Calculated properties

Q: What does harmonic transition-state theory on r2SCAN+rVV10//rev-vdW-DF2 give for O loss from NiO(acac)* to give Ni(acac)* and O* on Ni(111) (acac: acetylacetonate) (remark: the same calculation in rev-vdW-DF2 missed its lab check on barriers)?
A: The 200 °C forward rate constant, log10(k/s⁻¹) is 8.7, the 300 °C forward rate constant, log10(k/s⁻¹) is 9.5, the 400 °C forward rate constant, log10(k/s⁻¹) is 10.0 and the base-10 logarithm of the per-site reverse rate constant in s⁻¹ at 300 °C and unit coverages is 10.7.

Task: estimate the harmonic transition-state theory on r2SCAN+rVV10//rev-vdW-DF2 result for MoO(HCl)NCl₃_ads → MoONCl₃_ads + HCl_ads on Mo₂N(001) (β phase, Mo/N surface termination) (remark: the same calculation in rev-vdW-DF2 missed its lab check on barriers; only an estimate, as no saddle converged).
Answer: 200 °C forward rate constant, log10(k/s⁻¹) 9.6, 300 °C forward rate constant, log10(k/s⁻¹) 10.1 and 400 °C forward rate constant, log10(k/s⁻¹) 10.5

Task: estimate the harmonic transition-state theory on optB88-vdW//rev-vdW-DF2 result for CH₂C(C)O(a) → CH₂(a) + CCO(a) on the ruthenium (101̄1) surface (remark: the same calculation in rev-vdW-DF2 missed its lab check on barriers).
Answer: 200 °C forward rate constant, log10(k/s⁻¹) 7.6, 300 °C forward rate constant, log10(k/s⁻¹) 8.8, 400 °C forward rate constant, log10(k/s⁻¹) 9.6 and base-10 logarithm of the per-site reverse rate constant in s⁻¹ at 300 °C and unit coverages 4.0

Q: What does harmonic transition-state theory on RPBE//rev-vdW-DF2 give for the reaction SiH3SiHSiH3* → SiH3SiH* + SiH3* on Si/Ti-terminated C54-TiSi2(131) (axes a < b < c) (remark: the saddle has no imaginary mode on a rigid slab; the barrier may be too low, as DFT didn't follow the whole path)?
A: The 200 °C forward rate constant, log10(k/s⁻¹) is 12.1, the 300 °C forward rate constant, log10(k/s⁻¹) is 12.2 and the 400 °C forward rate constant, log10(k/s⁻¹) is 12.3.